DFT results

According to r2SCAN, Li8Cu16GaSi7 [Fm-3m] has a magnetic moment of 0.00 μB/atom. According to HSE06+D3, NaCuF2 [#166] has a theoretical band gap of 3.60 eV.